D022 titanium trialuminide
functional: a learned potential, quasi-harmonic to first order, on a structure that the potential relaxed and DFT didn't
average linear thermal expansion coefficient at 300 K (machine-learning potential): 11.5 ppm/°C
MLIP-predicted mean CLTE, 300 K to 1000 K: 12.6 ppm/°C
Grüneisen γ (300 K, ML potential): 1.59
thermal pressure coefficient at 300 K from a machine-learning potential: 3.67 MPa/K
a-axis CTE at 300 K (MLIP): 11.0 ppm/°C
coefficient of thermal expansion in the b direction at 300 K calculated with a machine learning interatomic potential: 11.0 ppm/°C
experiment: linear thermal expansion coefficient = 14 10⁻⁶/K